Calculated properties

DFT (PBE) predicts that ordered Na0.5Li0.5NbO3 (R3) (remark: doubtful: it includes the strain energy of another functional's geometry) has a formation energy of -2.51 eV per atom. PET-MAD-S 1.6 (machine-learned potential) gives Pd2Pt4Ge3 (Amm2) a formation energy of -0.43 eV per atom. DFT (PBE) gives ordered CoGe0.125Si0.875 (R3) a formation energy of -0.55 eV per atom. DFT (PBE) gives BiRuO3 (R3c) a formation energy of -0.93 eV per atom. DFT (PBEsol) gives TiReSi (P-62m) a formation energy of -0.78 eV per atom. DFT-LDA gives Tl3SiF7 (P4/mbm) (remark: doubtful: it includes the strain energy of another functional's geometry) a formation energy of -2.56 eV per atom. DFT (PBE) predicts that ordered ScTa0.5Nb0.5O4 (P2) has a formation energy of -3.13 eV per atom. PBE+D3 gives ordered Mg0.25Cd0.25Zn0.5O (Amm2) a formation energy of -1.62 eV per atom. SevenNet-l3i5+D3(BJ) (machine-learned potential) gives RbSbF6 (R-3) a formation energy of -2.67 eV per atom. PBE+D3(BJ) gives orthorhombic ZnSiN2 (Pna2_1) (remark: doubtful: it includes the strain energy of another functional's geometry) a formation energy of -0.83 eV per atom. PET-OMAD-S (machine-learned potential) gives Mg2PdZn (P4/mmm) a formation energy of -0.41 eV per atom. DFT (PBEsol) gives ordered MgZnSi0.5Ge0.5O4 (Imm2) a formation energy of -2.24 eV per atom.